With r²SCAN, we obtain for orthorhombic Th₂Ru₃Ir₃B₄ in #44 a maximum local magnetic moment of 0.07 Bohr magnetons, a magnetization of 0.02 T and a magnitude of the spin polarization at the Fermi level of 8 %.
With r²SCAN, we obtain for cubic K₂HgNiF₆ in #225 a maximum local magnetic moment of 1.67 Bohr magnetons, a magnetization of 0.00 T and an E(lowest non-FM order) − E(FM) of -20 meV per magnetic atom.
Calculations on hexagonal Ba₃CdAl₂Si₃ in #189 with r²SCAN yield a maximum local magnetic moment of 0.04 Bohr magnetons, a magnetization of 0.03 T, a magnitude of the spin polarization at the Fermi level of 19 % and an E(lowest non-FM order) − E(FM) of 20 meV per magnetic atom.
With r²SCAN, we obtain for SrCaLa in P-3m1 a maximum local magnetic moment of 0.25 Bohr magnetons, a magnetization of 0.04 T and a magnitude of the spin polarization at the Fermi level of 51 %.
Calculations on Eu3S2F4 in I4/mmm with r²SCAN yield a maximum local magnetic moment of 6.40 Bohr magnetons, a magnetization of 1.44 T, a magnitude of the spin polarization at the Fermi level of 100 % and an E(lowest non-FM order) − E(FM) of 6 meV per magnetic atom.
With r²SCAN+rVV10, we obtain for triclinic NH₄FeBr₃ in #1 a maximum local magnetic moment of 3.59 Bohr magnetons.
With r²SCAN+U, we obtain for monoclinic Ba₂CoTi₂O₇ in #15 a maximum local magnetic moment of 2.49 Bohr magnetons, a magnetization of 0.00 T and an E(lowest non-FM order) − E(FM) of -9 meV per magnetic atom.
With GGA-PBE, we obtain for Th3Co4Si4 in Immm a maximum local magnetic moment of 0.35 Bohr magnetons, a magnetization of 0.03 T, a magnitude of the spin polarization at the Fermi level of 12 % and an E(lowest non-FM order) − E(FM) of 0.0 meV per magnetic atom.
Calculations on tetragonal Cs₉Mn₅F₂₄ in #123 with r²SCAN+U (remark: the magnetic order is undecided) yield a maximum local magnetic moment of 4.32 Bohr magnetons, a magnetization of 0.06 T and an E(lowest non-FM order) − E(FM) of -17 meV per magnetic atom.
With r²SCAN, we obtain for tetragonal NbCoPd₂ in #139 (remark: the magnetic order is undecided) a maximum local magnetic moment of 1.77 Bohr magnetons, a magnetization of 0.00 T, a magnitude of the spin polarization at the Fermi level of 0.0 % and an E(lowest non-FM order) − E(FM) of -4 meV per magnetic atom.
With r²SCAN+U, we obtain for orthorhombic FeAlN₂F₆ in #46 a maximum local magnetic moment of 4.11 Bohr magnetons, a magnetization of 0.00 T and an E(lowest non-FM order) − E(FM) of -41 meV per magnetic atom.
With r²SCAN+U, we obtain for rhombohedral LiMn₂AsO₆ in #146 a maximum local magnetic moment of 4.02 Bohr magnetons, a magnetization of 0.99 T and an E(lowest non-FM order) − E(FM) of 7 meV per magnetic atom.